compound; symmetry; functional; V 3d projected DOS at the Fermi level (states/eV per V atom); Ga 4s projected DOS at the Fermi level (states/eV per Ga atom); Ga 4p projected DOS at the Fermi level (states/eV per Ga atom)
V5Ga; Cmmm, orthorhombic; r2SCAN meta-GGA; 0.87; 0.013; 0.11